Computed values

We ran LAK on r²SCAN geometries on an O atom (bonded to 2 In and 1 Ga; 3.02 Å from the defect) at an O vacancy holding two H (charge +2; as one H on metal and a hydroxyl; the missing O was bonded to 2 In and 1 Zn; nearest metals In at 2.1 Å, Zn at 2.1 Å, In at 2.2 Å, Ga at 2.9 Å and Zn at 3.4 Å) in amorphous InGaZnO4 quenched at 3 K/ps (remark: such values missed their lab check; a learned potential made the glass) and found that its electric quadrupole coupling constant C_Q of the O-17 nucleus is 4.64 MHz.